Relaxed structures from a DFT study of the reaction PH2* + H* → PH* + H2(g) (elimination from an adsorbed fragment; the group's H leaves with the other site's H) at two bonded surface atoms (Ga-PH2 and Sb-H) on otherwise clean GaSb(110)

They can include metastable forms and reference structures, such as a clean host or a free molecule. Learned potentials proposed many of the starting structures, and made any amorphous part.

A slab (Ga30H15PSb30), relaxed in r2SCAN+rVV10 with the first 24 atoms held:
76
Lattice="12.9505 0 0 0 12.2098 0 0 0 30" pbc="T T F"
H 2.158 3.586 6
H 6.475 3.586 6
H 10.792 3.586 6
H 2.158 9.691 6
H 6.475 9.691 6
H 10.792 9.691 6
H 0 0.906 6.122
H 4.317 0.906 6.122
H 8.634 0.906 6.122
H 0 7.011 6.122
H 4.317 7.011 6.122
H 8.634 7.011 6.122
Ga 0 0 7.404
Ga 4.317 0 7.404
Ga 8.634 0 7.404
Sb 2.158 4.579 7.404
Sb 6.475 4.579 7.404
Sb 10.792 4.579 7.404
Ga 0 6.105 7.404
Ga 4.317 6.105 7.404
Ga 8.634 6.105 7.404
Sb 2.158 10.684 7.404
Sb 6.475 10.684 7.404
Sb 10.792 10.684 7.404
Ga 2.159 2.96 9.498
Ga 6.472 2.973 9.519
Ga 10.792 2.97 9.519
Ga 2.167 9.08 9.522
Ga 6.474 9.078 9.518
Ga 10.788 9.078 9.517
Sb 4.318 1.44 9.581
Sb 12.949 1.44 9.579
Sb 8.63 1.45 9.571
Sb 4.319 7.548 9.582
Sb 0.002 7.559 9.57
Sb 8.632 7.551 9.577
Sb 2.168 4.487 11.662
Sb 6.473 4.477 11.706
Sb 10.787 4.485 11.704
Ga 4.329 6.02 11.722
Ga 8.625 6.015 11.712
Ga 12.948 6.007 11.689
Sb 2.162 10.572 11.723
Sb 6.482 10.578 11.71
Sb 10.777 10.59 11.7
Ga -0.001 12.103 11.708
Ga 4.324 12.107 11.714
Ga 8.626 12.132 11.706
Sb 8.619 1.485 13.849
Ga 2.177 2.929 13.804
Sb 12.941 7.601 13.812
Sb 4.357 1.445 13.87
Sb 12.94 1.456 13.852
Ga 10.788 3.007 13.921
Sb 4.333 7.498 13.893
Sb 8.617 7.553 13.87
Ga 2.214 9.081 13.946
Ga 6.445 9.093 13.929
Ga 10.764 9.115 13.918
Ga 6.476 3.06 13.962
Ga 12.758 5.654 15.52
Ga 0.011 11.651 15.516
Ga 8.635 11.679 15.508
Ga 8.591 5.56 15.575
Ga 4.329 11.638 15.551
Sb 2.212 4.617 15.86
Ga 4.514 6.062 16.121
Sb 10.744 4.24 16.314
Sb 6.452 4.268 16.321
Sb 2.156 10.362 16.295
Sb 6.503 10.366 16.285
Sb 10.791 10.383 16.268
H 2.01 3.544 17.172
P 4.303 7.484 17.991
H 3.093 6.899 18.453
H 5.109 6.654 18.82

A slab (Ga30H13PSb30), relaxed in r2SCAN+rVV10 with the first 24 atoms held:
74
Lattice="12.9505 0 0 0 12.2098 0 0 0 30" pbc="T T F"
H 2.158 3.586 6
H 6.475 3.586 6
H 10.792 3.586 6
H 2.158 9.691 6
H 6.475 9.691 6
H 10.792 9.691 6
H 0 0.906 6.122
H 4.317 0.906 6.122
H 8.634 0.906 6.122
H 0 7.011 6.122
H 4.317 7.011 6.122
H 8.634 7.011 6.122
Ga 0 0 7.404
Ga 4.317 0 7.404
Ga 8.634 0 7.404
Sb 2.158 4.579 7.404
Sb 6.475 4.579 7.404
Sb 10.792 4.579 7.404
Ga 0 6.105 7.404
Ga 4.317 6.105 7.404
Ga 8.634 6.105 7.404
Sb 2.158 10.684 7.404
Sb 6.475 10.684 7.404
Sb 10.792 10.684 7.404
Ga 2.154 2.966 9.517
Ga 6.477 2.962 9.514
Ga 10.794 2.974 9.523
Ga 2.148 9.082 9.524
Ga 6.478 9.077 9.511
Ga 10.8 9.088 9.527
Sb 4.311 1.441 9.578
Sb 8.639 1.442 9.576
Sb 12.948 1.439 9.584
Sb 12.947 7.549 9.581
Sb 4.315 7.566 9.555
Sb 8.642 7.559 9.572
Sb 2.168 4.504 11.687
Sb 6.486 4.482 11.688
Sb 10.792 4.476 11.716
Ga 4.332 6.009 11.653
Ga 8.641 6.018 11.696
Ga 12.945 6.019 11.721
Sb 2.141 10.561 11.735
Sb 6.468 10.586 11.691
Sb 10.8 10.577 11.733
Ga 0.007 12.135 11.74
Ga 4.3 12.104 11.705
Ga 8.635 12.103 11.699
Sb 8.633 1.445 13.84
Sb 4.346 1.467 13.837
Sb 4.314 7.533 13.787
Sb 8.605 7.562 13.849
Sb 0.058 1.527 13.873
Ga 6.495 3.012 13.906
Ga 10.786 2.987 13.936
Ga 2.253 3.093 13.938
Sb 12.941 7.522 13.906
Ga 6.45 9.106 13.903
Ga 2.165 9.076 13.973
Ga 10.79 9.084 13.958
Ga 12.709 5.476 15.537
Ga 8.496 5.552 15.509
Ga 0.02 11.7 15.514
Ga 4.324 11.677 15.519
Ga 8.635 11.654 15.522
Ga 4.503 5.913 15.818
Sb 6.402 4.211 16.283
Sb 10.583 4.225 16.306
Sb 2.167 10.395 16.294
Sb 6.47 10.36 16.263
Sb 10.813 10.402 16.282
Sb 1.78 4.051 16.41
P 2.825 6.213 17.354
H 3.494 5.452 18.357
